monoclinic InTeI (space group C2/m), neutral Te-on-I antisite (Te(I)), calculated in a cell of 36 atoms / vdW-DF-cx (remark: doubtful) / calculated widest DOS gap near the Fermi level EF: 0.611 eV
monoclinic Ca2WO5 (space group C2), substitutional Cd on the Ca site (Cd(Ca)), on 1 of 8 sublattice sites / HISS / calculated widest DOS gap near the Fermi level EF: 5.785 eV / calculated energy gap between occupied and unoccupied states: 5.785 eV